DFT results

Q: What does HSE06 ΔSCF on r2SCAN+rVV10 geometries give for a surface Al atom (bonded to 3 O, and to Cl of the adsorbate; 0.3 Å above the adsorbate-free surface's top heavy atom) beside reacted SiCl4 (split into Cl3Si (on Al and O) and Cl (on Al)) on bare alpha-Al2O3 (0001) (at a coverage of 0.73/nm²) (remark: its lab check passed, but had no case like this; its calibration, in a metal, may not carry over; other products may be lower)?
A: The Al 2p3/2 core-electron binding energy (CEBE) from the adsorbate-free substrate's vacuum level on a scale anchored to one measured line is 78.87 eV.

Q: What does RPBE ΔSCF on r2SCAN+rVV10 geometries give for a surface Al atom (bonded to 6 Ni and 4 Al, and to O of the adsorbate; 0.1 Å above the adsorbate-free surface's top heavy atom) beside intact adsorbed H2O on bare NiAl(110) (coverage 1.08 per nm²) (remark: its lab check passed, but had no case like this; its calibration, in a metal, may not carry over)?
A: The binding energy Eb of the aluminum 2p3/2 level with respect to the Fermi energy after calibration to one experimental line is 72.90 eV.

Task: estimate the PBEsol ΔSCF on r2SCAN+rVV10 geometries result for an Al atom (in CH3Al; bonded to C, and to 4 Mo of the surface) of reacted AlHMe2 (split into CH3Al (on Mo), H (on Mo) and CH3 (on Mo)) on clean (110) surface of molybdenum (at a coverage of 0.89/nm²) (remark: its lab check passed, but had no case like this; its calibration, in a metal, may not carry over; other products may be lower).
Answer: binding energy Eb of the aluminum 2p3/2 level with respect to the Fermi energy after calibration to one experimental line 72.02 eV

Task: estimate the RPBE ΔSCF on r2SCAN+rVV10 geometries result for a surface Al atom (bonded to 6 Ru and 3 Al, and to Cl of the adsorbate; level with the adsorbate-free surface's top heavy atom; one of 2 alike) beside reacted WCl5 (split into Cl3W (on Al and Ru) and 2 × Cl (on Al and Ru)) on bare, unpassivated (110) RuAl (at a coverage of 1.00/nm²) (remark: its lab check passed, but had no case like this; its calibration, in a metal, may not carry over; other products may be lower).
Answer: binding energy Eb of the aluminum 2p3/2 level with respect to the Fermi energy after calibration to one experimental line 72.32 eV

Q: What does PBEsol ΔSCF on r2SCAN+rVV10 geometries give for a surface Al atom (bonded to 3 N, and to C of the adsorbate; 0.1 Å above the adsorbate-free surface's top heavy atom) beside intact adsorbed C2H4 on bare, unpassivated (10-10) AlN (at a coverage of 1.08/nm²) (remark: its lab check passed, but had no case like this; its calibration, in a metal, may not carry over)?
A: The Al 2p3/2 core-electron binding energy (CEBE) from the adsorbate-free substrate's vacuum level on a scale anchored to one measured line is 77.55 eV.

Q: What does PBEsol ΔSCF on r2SCAN+rVV10 geometries give for an Al atom (bonded to 3 C, and to O of the surface) of intact adsorbed AlEt3 on OH-terminated amorphous SiO2 (4.1 OH nm⁻²) (at a coverage of 0.69/nm²) (remark: its lab check passed, but had no case like this; one small patch, and a learned potential made the glass; the surface is metastable, as it has a lower form; its calibration, in a metal, may not carry over; at best metastable, as a reacted form is lower)?
A: The Al 2p3/2 core-electron binding energy (CEBE) from the adsorbate-free substrate's vacuum level on a scale anchored to one measured line is 77.59 eV.

Task: estimate the HSE06 ΔSCF on r2SCAN+rVV10 geometries result for an Al atom (bonded to 3 Cl, and to O of the surface) of intact adsorbed AlCl3 on amorphous InGaZnO4 with 6.9 OH per nm² (coverage 0.86 per nm²) (remark: its lab check passed, but had no case like this; one small patch, and a learned potential made the glass; the surface is metastable, as it has a lower form; its calibration, in a metal, may not carry over; a bond of the surface opens).
Answer: Al 2p3/2 core-electron binding energy (CEBE) from the adsorbate-free substrate's vacuum level on a scale anchored to one measured line 79.47 eV

Q: What does HSE06 ΔSCF on r2SCAN+rVV10 geometries give for an Al atom (in AlCl2; bonded to 2 Cl, and to 2 F of the surface) of reacted AlCl3 (split into AlCl2F (with F from the slab, on F) and Cl (on Si)) on 2×1-reconstructed Si(100) slab with both atoms of every dimer singly F-terminated (at a coverage of 0.85/nm²) (remark: its lab check passed, but had no case like this; its calibration, in a metal, may not carry over; other products may be lower)?
A: The Al 2p3/2 core-electron binding energy (CEBE) from the adsorbate-free substrate's vacuum level on a scale anchored to one measured line is 81.45 eV.

Task: estimate the PBEsol ΔSCF on r2SCAN+rVV10 geometries result for an Al atom (bonded to 3 C, and to 3 Cu of the surface) of intact adsorbed AlEt3 on clean (111) surface of copper (at a coverage of 1.14/nm²) (remark: its lab check passed, but had no case like this; its calibration, in a metal, may not carry over).
Answer: binding energy Eb of the aluminum 2p3/2 level with respect to the Fermi energy after calibration to one experimental line 72.24 eV

Task: estimate the r2SCAN ΔSCF on r2SCAN+rVV10 geometries result for an Al atom (in C2H6Al; bonded to 2 C, and to 3 Ru of the surface) of the adsorbed product of the step AlMe3 → AlMe2* + Me* on clean (0001) surface of ruthenium (at a coverage of 0.99/nm²) (remark: its lab check passed, but had no case like this; its calibration, in a metal, may not carry over; the product may have lower forms).
Answer: binding energy Eb of the aluminum 2p3/2 level with respect to the Fermi energy after calibration to one experimental line 72.48 eV